TiSnNbS6 (Cm), Bi substituting for Sn, 25% Bi by HISS -> electronic DOS in a window of about ±0.4 eV centered on the Fermi energy 0.215 states/eV per atom
CdC2O4 (P21/c), P substituting for C, 1 in 8 by r²SCAN (remark: doubtful: two programs disagree under PBEsol) -> substitutional energy -0.25 eV
Co8 Mo1 (I4/mmm) by r²SCAN -> magnetic moment per atom 1.47 μB per atom
Zr2Mn3Ge4 (Fmmm) by PBEsol -> volume per atom 15.0 Å³/atom